First-principles data

With r2SCAN, we obtain for an O atom (bonded to 2 Ga and 1 Zn; 3.31 Å from the defect) at interstitial H (charge -1; as H on metal; nearest metals Zn at 1.6 Å, Zn at 1.8 Å, In at 2.7 Å, Zn at 3.2 Å and Zn at 3.6 Å) in a-InGaZnO4 (cooling rate 270 K/ps) (remark: not checked against measurements; a learned potential made the glass; the structure isn't a minimum in HSE06; usually not the lowest form at this charge; without the cell's charged background, about 0.2 eV higher per unit of positive charge; with the core hole its sign may differ) an initial-state oxygen 1s core-electron binding energy minus its mean value in the film without defects of -0.56 eV and an initial-state contribution to the O 1s binding energy shift, referenced to the same atom with no defect present of -0.17 eV.